{"compound": "MgSe", "space_group": "R3m", "system": "for T = 300 K", "method": "r2SCAN+rVV10", "lattice thermal conductivity (kL) [W m⁻¹ K⁻¹]": 20, "lattice thermal conductivity κl in the absence of isotopic disorder [W m⁻¹ K⁻¹]": 22, "polycrystalline lattice thermal conductivity (100 nm grain size) [W m⁻¹ K⁻¹]": 10, "thermal diffusivity of the lattice [mm²/s]": 14, "volumetric heat capacity at constant volume [MJ/(m³ K)]": 1.46, "specific-heat-weighted anharmonic phonon linewidth in percent of frequency": 0.71}
{"compound": "Er2SiO4S", "space_group": "Cmce", "system": "at 600 K", "method": "r2SCAN", "lattice thermal conductivity (kL) [W m⁻¹ K⁻¹]": 1.9, "lattice thermal conductivity κl in the absence of isotopic disorder [W m⁻¹ K⁻¹]": 1.9, "polycrystalline lattice thermal conductivity (100 nm grain size) [W m⁻¹ K⁻¹]": 1.6, "thermal diffusivity of the lattice [mm²/s]": 0.70, "volumetric heat capacity at constant volume [MJ/(m³ K)]": 2.72, "specific-heat-weighted anharmonic phonon linewidth in percent of frequency": 4.8}
{"compound": "Ba3MgPt2O9", "space_group": "P63/mmc", "system": "at 600 K", "method": "r2SCAN", "remark": "metallic, and in good metals electrons carry most of the heat; the lattice part leaves out scattering by electrons, so may be too high", "κL,a [W m⁻¹ K⁻¹]": 1.6, "κph ∥ b [W m⁻¹ K⁻¹]": 1.6, "c-axis lattice thermal conductivity [W m⁻¹ K⁻¹]": 1.7}
{"compound": "SnO", "space_group": "Pmn2₁", "system": "for T = 600 K", "method": "r2SCAN+rVV10", "lattice thermal conductivity (kL) [W m⁻¹ K⁻¹]": 6.0, "lattice thermal conductivity κl in the absence of isotopic disorder [W m⁻¹ K⁻¹]": 6.1, "polycrystalline lattice thermal conductivity (100 nm grain size) [W m⁻¹ K⁻¹]": 3.7, "thermal diffusivity of the lattice [mm²/s]": 2.9, "volumetric heat capacity at constant volume [MJ/(m³ K)]": 2.08, "specific-heat-weighted anharmonic phonon linewidth in percent of frequency": 3.6}
{"compound": "CaLa2S4", "space_group": "I-42d", "system": "at 600 K", "method": "r2SCAN", "κL,a [W m⁻¹ K⁻¹]": 0.98, "κph ∥ b [W m⁻¹ K⁻¹]": 0.98, "c-axis lattice thermal conductivity [W m⁻¹ K⁻¹]": 0.90}
{"compound": "MgCaSe₂", "space_group": "R-3m", "system": "for T = 300 K", "method": "r2SCAN", "lattice thermal conductivity (kL) [W m⁻¹ K⁻¹]": 5.7, "lattice thermal conductivity κl in the absence of isotopic disorder [W m⁻¹ K⁻¹]": 5.9, "polycrystalline lattice thermal conductivity (100 nm grain size) [W m⁻¹ K⁻¹]": 4.3, "thermal diffusivity of the lattice [mm²/s]": 3.4, "volumetric heat capacity at constant volume [MJ/(m³ K)]": 1.69, "specific-heat-weighted anharmonic phonon linewidth in percent of frequency": 2.2}
{"compound": "Ni2GaSeS2", "space_group": "P1", "system": "at 300 K", "method": "r2SCAN", "lattice thermal conductivity (kL) [W m⁻¹ K⁻¹]": 3.5, "lattice thermal conductivity κl in the absence of isotopic disorder [W m⁻¹ K⁻¹]": 3.5, "polycrystalline lattice thermal conductivity (100 nm grain size) [W m⁻¹ K⁻¹]": 2.4, "thermal diffusivity of the lattice [mm²/s]": 1.7, "volumetric heat capacity at constant volume [MJ/(m³ K)]": 2.01, "specific-heat-weighted anharmonic phonon linewidth in percent of frequency": 1.4}
{"compound": "PaOBr3", "space_group": "C2/m", "system": "at 300 K", "method": "r2SCAN+rVV10", "κL,a [W m⁻¹ K⁻¹]": 0.31, "κph ∥ b [W m⁻¹ K⁻¹]": 3.0, "c-axis lattice thermal conductivity [W m⁻¹ K⁻¹]": 0.32}
{"compound": "CoCaSi₂O₆ pyroxene", "system": "for T = 300 K", "method": "r2SCAN+U", "lattice thermal conductivity (kL) [W m⁻¹ K⁻¹]": 6.9, "lattice thermal conductivity κl in the absence of isotopic disorder [W m⁻¹ K⁻¹]": 7.0, "polycrystalline lattice thermal conductivity (100 nm grain size) [W m⁻¹ K⁻¹]": 5.1, "thermal diffusivity of the lattice [mm²/s]": 2.7, "volumetric heat capacity at constant volume [MJ/(m³ K)]": 2.53, "specific-heat-weighted anharmonic phonon linewidth in percent of frequency": 1.5}
{"compound": "ZrSe2", "space_group": "P21/m", "system": "at 300 K", "method": "r2SCAN", "κL,a [W m⁻¹ K⁻¹]": 3.6, "κph ∥ b [W m⁻¹ K⁻¹]": 5.9, "c-axis lattice thermal conductivity [W m⁻¹ K⁻¹]": 6.7}
{"compound": "CaPO3", "space_group": "P21/c", "system": "at 300 K", "method": "r2SCAN", "lattice thermal conductivity (kL) [W m⁻¹ K⁻¹]": 4.1, "lattice thermal conductivity κl in the absence of isotopic disorder [W m⁻¹ K⁻¹]": 4.1, "polycrystalline lattice thermal conductivity (100 nm grain size) [W m⁻¹ K⁻¹]": 3.0, "thermal diffusivity of the lattice [mm²/s]": 2.2, "volumetric heat capacity at constant volume [MJ/(m³ K)]": 1.87, "specific-heat-weighted anharmonic phonon linewidth in percent of frequency": 2.3}
{"compound": "BiBa₄SbO", "space_group": "I4mm", "system": "for T = 600 K", "method": "r2SCAN+rVV10", "lattice thermal conductivity (kL) [W m⁻¹ K⁻¹]": 0.68, "lattice thermal conductivity κl in the absence of isotopic disorder [W m⁻¹ K⁻¹]": 0.68, "polycrystalline lattice thermal conductivity (100 nm grain size) [W m⁻¹ K⁻¹]": 0.59, "thermal diffusivity of the lattice [mm²/s]": 0.60, "volumetric heat capacity at constant volume [MJ/(m³ K)]": 1.12, "specific-heat-weighted anharmonic phonon linewidth in percent of frequency": 7.3}
{"compound": "BaPt(BO3)2", "space_group": "R-3", "system": "at 600 K", "method": "r2SCAN", "κL,a [W m⁻¹ K⁻¹]": 4.2, "κph ∥ b [W m⁻¹ K⁻¹]": 4.2, "c-axis lattice thermal conductivity [W m⁻¹ K⁻¹]": 2.2}
{"compound": "MgBeSi2P4", "space_group": "I-4", "system": "at 600 K", "method": "r2SCAN", "κL,a [W m⁻¹ K⁻¹]": 15, "κph ∥ b [W m⁻¹ K⁻¹]": 15, "c-axis lattice thermal conductivity [W m⁻¹ K⁻¹]": 16}
{"compound": "MnBr₂", "space_group": "P-3m1", "system": "for T = 300 K", "method": "r2SCAN+U+rVV10", "lattice thermal conductivity (kL) [W m⁻¹ K⁻¹]": 2.8, "lattice thermal conductivity κl in the absence of isotopic disorder [W m⁻¹ K⁻¹]": 2.8, "polycrystalline lattice thermal conductivity (100 nm grain size) [W m⁻¹ K⁻¹]": 2.2, "thermal diffusivity of the lattice [mm²/s]": 1.9, "volumetric heat capacity at constant volume [MJ/(m³ K)]": 1.49, "specific-heat-weighted anharmonic phonon linewidth in percent of frequency": 3.5}
{"compound": "BiLaSrBaO₆", "space_group": "Pc", "system": "for T = 300 K", "method": "r2SCAN", "lattice thermal conductivity (kL) [W m⁻¹ K⁻¹]": 1.3, "lattice thermal conductivity κl in the absence of isotopic disorder [W m⁻¹ K⁻¹]": 1.3, "polycrystalline lattice thermal conductivity (100 nm grain size) [W m⁻¹ K⁻¹]": 1.1, "thermal diffusivity of the lattice [mm²/s]": 0.59, "volumetric heat capacity at constant volume [MJ/(m³ K)]": 2.15, "specific-heat-weighted anharmonic phonon linewidth in percent of frequency": 5.4}
{"compound": "Zr₃O₃N₂", "space_group": "Cmcm", "system": "for T = 300 K", "method": "r2SCAN", "κL,a [W m⁻¹ K⁻¹]": 16, "κph ∥ b [W m⁻¹ K⁻¹]": 12, "c-axis lattice thermal conductivity [W m⁻¹ K⁻¹]": 17}
{"compound": "IrTiSrO₆", "space_group": "P312", "system": "for T = 300 K", "method": "r2SCAN", "κL,a [W m⁻¹ K⁻¹]": 4.3, "κph ∥ b [W m⁻¹ K⁻¹]": 4.3, "c-axis lattice thermal conductivity [W m⁻¹ K⁻¹]": 2.4}
{"compound": "SnGe3", "space_group": "P-4m2", "system": "at 600 K", "method": "r2SCAN", "remark": "metallic, and in good metals electrons carry most of the heat; the lattice part leaves out scattering by electrons, so may be too high", "κL,a [W m⁻¹ K⁻¹]": 15, "κph ∥ b [W m⁻¹ K⁻¹]": 15, "c-axis lattice thermal conductivity [W m⁻¹ K⁻¹]": 12}
{"compound": "MoZnN₂", "space_group": "P6₃/mmc", "system": "for T = 300 K", "method": "r2SCAN", "κL,a [W m⁻¹ K⁻¹]": 19, "κph ∥ b [W m⁻¹ K⁻¹]": 19, "c-axis lattice thermal conductivity [W m⁻¹ K⁻¹]": 6.1}
{"compound": "GaZnAgTe₃", "space_group": "Cm", "system": "for T = 300 K", "method": "r2SCAN+rVV10", "lattice thermal conductivity (kL) [W m⁻¹ K⁻¹]": 2.9, "lattice thermal conductivity κl in the absence of isotopic disorder [W m⁻¹ K⁻¹]": 2.9, "polycrystalline lattice thermal conductivity (100 nm grain size) [W m⁻¹ K⁻¹]": 1.6, "thermal diffusivity of the lattice [mm²/s]": 2.1, "volumetric heat capacity at constant volume [MJ/(m³ K)]": 1.36, "specific-heat-weighted anharmonic phonon linewidth in percent of frequency": 2.2}
{"compound": "PdSO₄", "space_group": "C2/c", "system": "for T = 300 K", "method": "r2SCAN", "κL,a [W m⁻¹ K⁻¹]": 9.2, "κph ∥ b [W m⁻¹ K⁻¹]": 4.0, "c-axis lattice thermal conductivity [W m⁻¹ K⁻¹]": 8.2}
{"compound": "ScSr₃P₃", "space_group": "Pnma", "system": "for T = 300 K", "method": "r2SCAN+rVV10", "κL,a [W m⁻¹ K⁻¹]": 1.5, "κph ∥ b [W m⁻¹ K⁻¹]": 3.2, "c-axis lattice thermal conductivity [W m⁻¹ K⁻¹]": 2.0}
{"compound": "GaAlP2", "space_group": "I-42d", "system": "at 300 K", "method": "r2SCAN", "lattice thermal conductivity (kL) [W m⁻¹ K⁻¹]": 46, "lattice thermal conductivity κl in the absence of isotopic disorder [W m⁻¹ K⁻¹]": 47, "polycrystalline lattice thermal conductivity (100 nm grain size) [W m⁻¹ K⁻¹]": 12, "thermal diffusivity of the lattice [mm²/s]": 27, "volumetric heat capacity at constant volume [MJ/(m³ K)]": 1.72, "specific-heat-weighted anharmonic phonon linewidth in percent of frequency": 0.46}